First-principles data

[DFT (LDA)] Zn2Cd4SeS3Te2 (C2): mean atomic volume = 25.6 Å3/atom
[DFT-HSE06] defect chalcopyrite Al2CdTe4: calculated smallest direct gap = 2.527 eV
[DFT-HSE06] Al5N3As2 (Cm): formation enthalpy = -0.83 eV per atom
[MACE-MPA-0 (machine-learned potential)] VPdGa (P-62m): formation enthalpy = -0.30 eV per atom
[DFT-r2SCAN] Ag2LaSrGe2 (P-3m1): lattice parameter a = 4.498 angstrom, c = 8.556 angstrom, density ρ = 6.506 g/cm3, average distance from each atom to its closest neighbor = 2.840 angstrom
[SevenNet-0 (machine-learned potential)] ZrHf2Ba3O9 (P-3m1) (remark: without LO-TO splitting): highest Γ-point phonon frequency = 759 cm^-1
[DFT-HSE06] Ni2PdPtSi2 (P4mm): lowest ω_opt(Γ) (< 0 if imaginary) = 110.9 cm^-1
[GW (G0W0@HSE06)] CdCu2SiSeTe3 (Cm), [100] axis strained uniaxially by -2%: calculated smallest direct gap = 1.289 eV
[vdW-DF3-opt1] Hg3La2Sr (P4/mmm): calculated electronic band gap = 0.00 eV
[OFR2] Zr4ZnGa (I422): mean density of states in a window of roughly ±0.4 eV centred on E_F = 0.962 states/eV per atom
[PET-OMAD-S+D3(BJ) (machine-learned potential)] Cd3ZnTe4 (R3m): mean atomic volume = 31.4 Å3/atom
[DFT-PBEsol] YTiB4 (Pmmm), 1 + 1 superlattice: calculated electronic band gap = 0.00 eV